Computed values

## Ra3BaPt2 (P3m1, no. 156)
r2SCAN meta-GGA results
density: 6.86 g/cm³
energy above competing phases: 2 meV/atom
cohesive energy: 3.63 eV/atom
states at Fermi level: 0.44 per eV per atom

## CsTeSe3 (P21/c, no. 14)
r2SCAN+rVV10 results
density: 4.92 g/cm³
energy above competing phases: 81 meV/atom
cohesive energy: 2.77 eV/atom

## Nb5B8F2 (Immm, no. 71)
r2SCAN meta-GGA results
density: 6.34 g/cm³
energy above competing phases: 102 meV/atom
cohesive energy: 6.67 eV/atom
states at Fermi level: 0.29 per eV per atom

## rock-salt YbS (Fm-3m)
r2SCAN meta-GGA results
density: 7.97 g/cm³
energy above competing phases: -503 meV/atom
cohesive energy: 4.96 eV/atom
states at Fermi level: 0.54 per eV per atom
measured: density 7.38 g/cm³, cohesive energy 199.4 kcal/mol (mass spectrometry)

## CeCd(PO4)2 (I-4m2, no. 119)
r2SCAN+rVV10 results
density: 5.05 g/cm³
energy above competing phases: -39 meV/atom
cohesive energy: 5.66 eV/atom

## BaAg2P2 (I4/mmm)
r2SCAN meta-GGA results
density: 6.45 g/cm³
energy above competing phases: 66 meV/atom
cohesive energy: 3.44 eV/atom
states at Fermi level: 0.14 per eV per atom

## Ti2RhSb3 (P-4m2, no. 115)
r2SCAN meta-GGA results
density: 7.83 g/cm³
energy above competing phases: 265 meV/atom
cohesive energy: 4.15 eV/atom
states at Fermi level: 0.75 per eV per atom

## Lu2Os (I4/mmm, no. 139)
r2SCAN meta-GGA results
density: 12.94 g/cm³
energy above competing phases: -6 meV/atom
cohesive energy: 5.94 eV/atom
states at Fermi level: 0.38 per eV per atom

## RuRhCuSn (F-43m, no. 216)
GGA-PBEsol results
density: 11.13 g/cm³
states at Fermi level: 1.03 per eV per atom

## YSbSe (I4/mmm, no. 139)
GGA-PBEsol results
density: 6.52 g/cm³
states at Fermi level: 0.09 per eV per atom

## Nb2WO7F (Cmmm, no. 65)
r2SCAN+rVV10 results
density: 6.40 g/cm³
energy above competing phases: 14 meV/atom
cohesive energy: 6.66 eV/atom
states at Fermi level: 0.21 per eV per atom

## Rh2TlP2 (I4/mmm, no. 139)
r2SCAN meta-GGA results
density: 7.84 g/cm³
cohesive energy: 4.50 eV/atom
states at Fermi level: 0.326 per eV per atom

## CaSnTeO6 (P312)
r2SCAN meta-GGA results
density: 5.25 g/cm³
energy above competing phases: -16 meV/atom
cohesive energy: 4.69 eV/atom

## PbGe2S3 (Ama2, no. 40)
vdW-DF3-opt2 results
density: 5.50 g/cm³
energy above competing phases: 29 meV/atom

## Os2TiAl (Fm-3m, no. 225)
r2SCAN meta-GGA results
density: 13.42 g/cm³
energy above competing phases: -22 meV/atom
cohesive energy: 6.79 eV/atom
states at Fermi level: 0.62 per eV per atom

## Si2P4O3F2 (P21, no. 4)
r2SCAN+rVV10 results
density: 2.25 g/cm³
cohesive energy: 5.09 eV/atom

## Ta2WH2 (Imm2)
r2SCAN meta-GGA results
density: 16.01 g/cm³
states at Fermi level: 0.241 per eV per atom

## Li4CeGe2 (R-3m, no. 166)
r2SCAN+rVV10 results
density: 4.06 g/cm³
energy above competing phases: 13 meV/atom
cohesive energy: 3.22 eV/atom

## ZrCuSiAs (P4/nmm, no. 129)
r2SCAN+rVV10 results
density: 6.68 g/cm³
energy above competing phases: 4 meV/atom
cohesive energy: 5.19 eV/atom
states at Fermi level: 0.16 per eV per atom

## TlCrSe2 (R-3m, no. 166)
r2SCAN meta-GGA results
density: 7.29 g/cm³
energy above competing phases: 8 meV/atom
cohesive energy: 3.37 eV/atom
states at Fermi level: 0.11 per eV per atom

## ZrPdAl (P-62m, no. 189)
r2SCAN meta-GGA results
density: 7.03 g/cm³
energy above competing phases: -24 meV/atom
cohesive energy: 5.26 eV/atom
states at Fermi level: 0.30 per eV per atom

## Lu(H2PO2)3 (C2/m, no. 12)
r2SCAN meta-GGA results
density: 2.99 g/cm³
energy above competing phases: 52 meV/atom
cohesive energy: 4.43 eV/atom

## Ra4ZrSe6 (R-3c, no. 167)
r2SCAN+rVV10 results
density: 6.57 g/cm³
cohesive energy: 4.75 eV/atom

## cubic double perovskite Sr2GaTaO6
r2SCAN meta-GGA results
density: 7.05 g/cm³
energy above competing phases: -32 meV/atom
cohesive energy: 6.19 eV/atom